First-principles data

According to PBEsol ΔSCF on r2SCAN+rVV10 geometries, a surface Ti atom (bonded to 5 O, and to Cl of the adsorbate; 1.6 Å below the adsorbate-free surface's top heavy atom) beside intact adsorbed SiH2Cl2 on hydroxylated (001) face of anatase-phase TiO$_2$ bearing 4.7 terminal OH groups per square nanometer (coverage 0.78 × 10¹⁴ cm⁻²) (remark: its lab check passed, but had no case like this; the real surface's full reconstruction is left out; partly dissociated, with a bond stretched by over 18%; less sure for a transition metal in a compound) has a ΔBE(Ti 2p3/2) vs. the substrate peak of -0.07 eV.